Simulation summary

Within PBEsol, substitutional Al on an Mo site at the coincidence interface between tetragonal MoSi2(110) and TiN(001) (interfacial solute density of one atom per 1.06 nm², 6:12 surface cells in coincidence at 1.7°, TiN side strained by 2.7% and -3.8%) (remark: the same calculation in r2SCAN missed its lab check; an idealized interface, with no sites tried inside the TiN; a lower, rearranged form isn't counted) is found to have a Rice-Wang change in the work of separation per solute atom (negative if embrittling) (solute on the TiN fracture surface) of 1.25 eV.